DFT results

HSE06 on r2SCAN+rVV10 geometries run on B-doped wurtzite Al0.75Sc0.25N with B on 8.33% of cation sites, (0001) film at +2% biaxial strain, one quasi-random Al32Sc12B4N48 cell, lowest unconstrained path found for polarization reversal in 48 formula units (remark: not checked against measurements) finished: barrier height for polarization switching = 54.3 meV per formula unit
HSE06 on r2SCAN+rVV10 geometries run on In-doped wurtzite AlN with In on 33.3% of cation sites, (0001) film at -3% biaxial strain, one quasi-random Al32In16N48 cell, uniform polarization reversal through the layered hexagonal structure (remark: not checked against measurements) finished: barrier height for polarization switching = 675.8 meV per formula unit
r2SCAN+rVV10 run on Pca2₁ Hf0.5Zr0.5O2 with 6.25% Si on the cation sites, (111) film at -2% biaxial strain, one quasi-random Hf15Zr15Si2O64 cell, uniform polarization reversal through the tetragonal structure (remark: not checked against measurements; the path passes a structure below both polar states; the tetragonal structure is distorted) finished: barrier height for polarization switching = 9.4 meV per formula unit
r2SCAN+rVV10 run on HfO2:Mn (Pca2₁, 9.38% cation-site substitution, 4.69% of O sites vacant for charge balance), stress-free, one quasi-random Hf29Mn3O61 cell, uniform polarization reversal with the polar and spacer layers swapping roles (remark: not checked against measurements; the polar phase is strongly distorted) finished: barrier height for polarization switching = 56.9 meV per formula unit, energy difference between the reversed and initial states at fixed dopant positions = 53.4 meV per formula unit, half the switched polarization along c = 38.2 μC/cm2
HSE06 on r2SCAN+rVV10 geometries run on HfO2, polar orthorhombic Pca21 structure, O sublattice 4.69% vacant with no charge compensation, stress-free, Hf32O61 cell, lowest unconstrained path found for polarization reversal in 32 formula units (remark: not checked against measurements; the saddle is unconfirmed; may be too low; a path that begins at a vacancy wasn't tried) finished: barrier height for polarization switching = 66.8 meV per formula unit
HSE06 on r2SCAN+rVV10 geometries run on polar orthorhombic (Pca21) ZrO2 with Si on 6.25% of the cation sites, with the dopants filling adjacent cation planes in turn, normal to the polar phase's c axis, stress-free, Zr30Si2O64 cell, uniform polarization reversal with the polar and spacer layers swapping roles (remark: not checked against measurements) finished: barrier height for polarization switching = 9.9 meV per formula unit
LDA run on B-doped wurtzite AlN with B on 16.7% of cation sites, (0001) film at 0% biaxial strain, one quasi-random Al40B8N48 cell, lowest unconstrained path found for polarization reversal in 48 formula units (remark: not checked against measurements) finished: barrier height for polarization switching = 83.3 meV per formula unit
PBEsol run on Y-doped wurtzite Al0.83Sc0.17N with Y on 12.5% of cation sites, stress-free, one quasi-random Al34Sc8Y6N48 cell, lowest unconstrained path found for polarization reversal in 48 formula units (remark: not checked against measurements) finished: barrier height for polarization switching = 42.2 meV per formula unit
HSE06 on r2SCAN+rVV10 geometries run on wurtzite-type AlN with magnesium substituted on 25% and tantalum on 12.5% of the cation sites, (0001) film at +1% biaxial strain, one quasi-random Al30Mg12Ta6N48 cell, uniform polarization reversal through the layered hexagonal structure (remark: not checked against measurements) finished: barrier height for polarization switching = 165.4 meV per formula unit
r2SCAN run on wurtzite AlN with Zn on 8.33% of the cation sites and Si on 8.33% of the cation sites, (0001) film at 0% biaxial strain, one quasi-random Al40Zn4Si4N48 cell, uniform polarization reversal through the layered hexagonal structure (remark: not checked against measurements) finished: barrier height for polarization switching = 460.1 meV per formula unit, energy difference between the reversed and initial states at fixed dopant positions = 0.7 meV per formula unit, half the switched polarization along c = 136.2 μC/cm2
HSE06 on r2SCAN+rVV10 geometries run on HfO2:Cd (Pca2₁, 6.25% cation-site substitution, 3.12% of O sites vacant for charge balance), stress-free, one quasi-random Hf30Cd2O62 cell, uniform polarization reversal with the polar and spacer layers swapping roles (remark: not checked against measurements) finished: barrier height for polarization switching = 67.4 meV per formula unit
HSE06 on r2SCAN+rVV10 geometries run on wurtzite GaN alloyed with Sc at 41.7% of cation sites, with Sc filling contiguous (0001) planes in turn, stress-free, Ga28Sc20N48 cell, uniform polarization reversal through the layered hexagonal structure (remark: not checked against measurements) finished: barrier height for polarization switching = 162.5 meV per formula unit
HSE06 on r2SCAN+rVV10 geometries run on HfO2, polar orthorhombic Pca21 structure, O sublattice 1.56% vacant with no charge compensation, (111) film at 0% biaxial strain, Hf32O63 cell, lowest unconstrained path found for polarization reversal in 32 formula units (remark: not checked against measurements; a path that begins at a vacancy wasn't tried) finished: barrier height for polarization switching = 54.9 meV per formula unit
r2SCAN+rVV10 run on Lu-doped wurtzite Al0.67Sc0.33N with Lu on 16.7% of cation sites, stress-free, one quasi-random Al24Sc16Lu8N48 cell, uniform polarization reversal through the layered hexagonal structure (remark: not checked against measurements) finished: barrier height for polarization switching = 65.0 meV per formula unit, energy difference between the reversed and initial states at fixed dopant positions = -0.1 meV per formula unit, half the switched polarization along c = 89.5 μC/cm2
r2SCAN run on Pca2₁ ZrO2 with 6.25% Ti on the cation sites, (111) film at -3% biaxial strain, one quasi-random Zr30Ti2O64 cell, uniform polarization reversal through the tetragonal structure (remark: not checked against measurements) finished: barrier height for polarization switching = 18.3 meV per formula unit, energy difference between the reversed and initial states at fixed dopant positions = -5.8 meV per formula unit, half the switched polarization along c = 56.3 μC/cm2
HSE06 on r2SCAN+rVV10 geometries run on charge-compensated La/Sc co-doped polar orthorhombic HfO2 (Pca2_1) with La on 6.25% and Sc on 6.25% of cation sites and vacancies on 3.12% of O sites, stress-free, one quasi-random Hf28La2Sc2O62 cell, uniform polarization reversal through the tetragonal structure (remark: not checked against measurements; the tetragonal structure is no minimum here, so the path may pass by others) finished: barrier height for polarization switching = 65.1 meV per formula unit